When an N atom (bonded to 1 H at 1.05 Å, 1 N at 1.52 Å and 2 Si at 1.92 to 1.96 Å; 1.5 Å from the defect's centre; 2.2 Å into the amorphous Si3N4 from the interface at the metal face (0001) of Al0.25Ga0.75N) at an N dangling bond (backed by two Si and one Ga) (charge +1; 1.4 Å into the amorphous Si3N4 from the interface at the metal face (0001) of Al0.25Ga0.75N) in a stack of Si3N4/Al0.25Ga0.75N stack with interfaces on the polar Al0.25Ga0.75N faces is calculated with HSE06 ΔSCF (remark: atoms' shifts narrowly missed their lab check; one small model of the interface), the N 1s core-level shift relative to the same atom in the defect-free structure is 3.28 eV.
We ran r2SCAN+rVV10 on the reaction P(SiH3)3(g) → P(SiH3)2* + SiH3* (dissociative adsorption; P(SiH3)2 goes to the Ge adatom and SiH3 to the Ge rest atom) at an adatom and the nearest rest atom (bare Ge and bare Ge) on clean germanium (111) surface with a 2×2 array of adatoms (1.66 nm² cell) and found that its d(P–Ge) at the TS (bond formed) is 2.50 angstrom, its d(Si–Ge) at the TS (bond formed) is 3.00 angstrom, its R(P-Si) in the transition-state geometry, bond broken is 2.34 angstrom and its lower bound on the imaginary mode frequency at the first-order saddle point is 60 cm-1.
When the reaction Zr(CH3O)(MeCp)2(CH3)* + H* → Zr(CH3O)(MeCp)(CH3)* + MeCpH* on Si-terminated ZrSi2(021) (axes c < a < b) (MeCpH: 1-methylcyclopentadiene) is calculated with RPBE//rev-vdW-DF2 (remark: the path may rise further; only an estimate, as no saddle converged), the E_a relative to separately adsorbed reactants is 2.29 eV.
When a C atom (bonded to O and Co; one of 2 alike) of intact adsorbed CoCp(CO)2 on surface of dried amorphous SiO2, with exposed Si atoms under strain and 1.4 free OH per square nanometre (coverage 0.69 per nm²) is calculated with r2SCAN ΔSCF on r2SCAN+rVV10 geometries (remark: not checked against measurements; one small patch, and a learned potential made the glass; the surface is metastable, as it has a lower form; at best metastable, as a reacted form is lower), the initial-state part of the C 1s shift (relative to C bonded to O and Co in gaseous CoCp(CO)2) is 1.82 eV.